{"formula": "a regular Hf atom (as a self-trapping site) near the interface of HfO2/SiO2 on Si(001)", "case": "2.8 Å into the amorphous HfO2 from interface 3, the second interface of SiO2 with HfO2, at a site bonded to 5 O", "xc": "TASK", "remark": "one site in one model; shallow levels aren't counted", "stable charge state throughout the Si band gap [e]": 0.00}
{"formula": "near-interfacial C_i defect in the SiO2-on-Si(001) structure (model #2)", "case": "Δz = 1.3 Å into Si from interface 1, 3 Si bonded in the +1 state, 3 Si in the -2 state", "xc": "DFT-r2SCAN", "remark": "one site in one model; shallow levels aren't counted", "stable charge state throughout the Si band gap [e]": 0.00}